First-principles data

Compound; Symmetry; Functional; Remark; Result
ErBi2O4Cl; No. 123; r²SCAN+rVV10; 4f moments left out; magnetization M 0.00 Bohr magnetons per atom
Hf5Pd14; No. 83; r2SCAN; -; volume per atom 16.3 A^3/atom
K2CS3·2H2O; P1; r2SCAN; -; volume per atom 17.3 A^3/atom
CoMnFeRuO6; No. 146; r²SCAN+U; -; "maximum local magnetic moment 3.94 Bohr magnetons; net magnetization 0.00 T; energy by which FM order is favored over the best competing order -15.5 meV per magnetic atom"